Computed values

| Compound | Case | Method | Remark | Result |
|---|---|---|---|---|
| fcc Ir Σ9 (221)[1-10] symmetrical tilt grain boundary with Al impurity | replacing the most tightly squeezed iridium atom, one solute atom for every 0.89 nm² | DFT-r2SCAN | this method missed its lab check | dopant or impurity segregation energy, bulk Ir substitutional site as zero (negative if trapped) 0.05 eV |
| Th at the coincidence interface of Ir(111) with N-terminated TiN(111) | one solute atom per 1.02 nm², matched at 16:13 surface cells, rotated by 13.9°, TiN strained by 0.8% and 0.8% | RPBE | not checked against measurements; an idealized interface, with no sites tried inside the TiN | lowest segregation energy, referenced to a substitutional site in bulk Ir (negative values favour segregation) -4.78 eV |
| Si at the coincidence interface of Ir(111) with Si-terminated 3C-SiC(111) | substituting on the most open Ir site, one solute atom per 0.77 nm², matched at 4:3 surface cells, rotated by 30°, SiC strained by 1.9% and 1.9% | DFT-r2SCAN | not checked against measurements; an idealized interface, with no sites tried inside the SiC | dopant or impurity segregation energy, bulk Ir substitutional site as zero (negative if trapped) -0.68 eV |
| S segregant at the Ta-terminated Ir(111)/WC-type TaN(0001) coincidence interface | Ir replaced by a solute atom 0.6 Å from the interface, coverage one solute per 1.02 nm², 16 and 13 surface cells matched, relative rotation 13.9°, TaN strained 2.7% and 2.7% | DFT-r2SCAN | not checked against measurements; an idealized interface, with no sites tried inside the TaN | dopant or impurity segregation energy, bulk Ir substitutional site as zero (negative if trapped) -0.80 eV |
| Al at the coincidence interface of Ir(111) with bcc Ta(110) | substituting on the most compressed Ir site, one solute atom per 0.77 nm², matched at 6:5 surface cells, rotated by 19.5°, Ta strained by 0.8% and -1.3% | DFT-r2SCAN | not checked against measurements; an idealized interface, with no sites tried inside the Ta | dopant or impurity segregation energy, bulk Ir substitutional site as zero (negative if trapped) -0.04 eV |
| fluorine at the coincidence-lattice interface of iridium (111) with the aluminum-terminated (0001) face of α-phase Al2O3 | interfacial solute density of one atom per 0.77 nm², 3:1 surface cells in coincidence at 30°, Al2O3 side strained by -1.1% and -1.1% | RPBE | not checked against measurements; an idealized interface, with no sites tried inside the Al2O3; the cell's two interfaces act on each other across the thin layer | lowest segregation energy, referenced to a substitutional site in bulk Ir (negative values favour segregation) -2.14 eV |
| F at the Ir(111)/bilayer graphene coincidence interface | 0.83 nm² per solute atom, 13:16 coincidence of surface unit cells, 13.9° in-plane rotation, strain in graphene of -0.5% and -0.5% | r2SCAN+rVV10 | not checked against measurements; an idealized interface, with no sites tried inside the graphene | lowest segregation energy, referenced to a substitutional site in bulk Ir (negative values favour segregation) -3.65 eV |
| Ti at the Ir(111)/α-quartz SiO2(0001) coincidence interface with O-terminated SiO2 | on the most open Ir position, 1 solute per 0.83 nm², 13:4 surface-cell ratio, 13.9° in-plane rotation, SiO2 under -0.4% and -0.4% strain | DFT-r2SCAN | not checked against measurements; an idealized interface, with no sites tried inside the SiO2; the partner has distorted | dopant or impurity segregation energy, bulk Ir substitutional site as zero (negative if trapped) -0.27 eV |